Calculated properties

r²SCAN+D3(BJ) run on Ga₂InPAs₂ [P3m1, #156], -3.6% uniaxial strain along [1-100] finished: average volume per atom = 23.0 Å³/atom
PBE run on GaSc3N4 [Pmm2], at 4 GPa finished: d_max from Sc to its first coordination shell = 2.243 Å, dilatation ΔV/V = -2.363 %
PBE0@PBE run on Ta₂LiCsO₆ [R3m, #160] finished: calculated direct gap Eg,dir = 5.372 eV
SevenNet-l3i5 (machine-learned potential) run on NbTaLi₂O₆ [R-3, #148] finished: heat of formation = -2.57 eV atom⁻¹
PBE run on Pd₃Rb₂S₄ [Fmmm, #69] finished: calculated band-gap energy = 1.14 eV
PBE+U run on Fe2BiAsO6 [Cmc21] finished: unit-cell parameter a = 8.257 Å, lattice parameter b = 12.39 Å, cell length c = 5.448 Å
LDA run on CdPb₃S₄ [R-3m, #166], +3% biaxial strain in the (0001) plane, other dimensions held finished: orientationally averaged effective hole mass (harmonic average) = 0.248 m_e, energy relative to the unstrained structure = 19.40 meV atom⁻¹, average in-plane stress (tensile positive) = 4.189 GPa
PBE run on Bi2Te3, sheet finished: ionisation energy = 5.30 eV